When KLaO6Ti2 (space group Fm-3m) is calculated with MACE-MPA-0 (machine-learned potential), the volume is 12.1 Å³ per atom.
When HMo (space group P4_2/mmc) (on the lattice of TiH) is calculated with GGA-PBE, the density of states within about 0.2 eV of the Fermi level is 0.686 states/eV per atom and the mean Fermi velocity is 4.265 10⁵ m/s.
We ran revPBE on NiPtSi2 (space group Pmn2_1) (-0.8% biaxial strain in the (100) plane) and found that its density of states within about 0.2 eV of the Fermi level is 0.283 states/eV per atom.
When AlGa5N6 (space group P3m1) (-2.4% biaxial strain in the (0001) plane) is calculated with MACE-MPA-0 (machine-learned potential), the energy relative to the unstrained cell is 17.18 meV/atom and the mean in-plane stress, positive in tension is -10.42 GPa.
When BaNb2O6Sn (space group P4/mmm) (on the lattice of PbSnNb2O6) is calculated with GGA-PBEsol, the calculated band gap is 0.00 eV.
We ran GGA-PBE on Al6TaTi (space group P4/mmm) and found that its volume is 16.0 Å³ per atom.
We ran GGA-PBEsol on cubic perovskite CsCdBr3 (space group Pm-3m) and found that its bulk modulus is 30 GPa.
When C15 TiCo2 (space group Fd-3m) is calculated with GGA-PBEsol, the lowest optical phonon at the zone centre (negative if imaginary) is -27.72 cm⁻¹.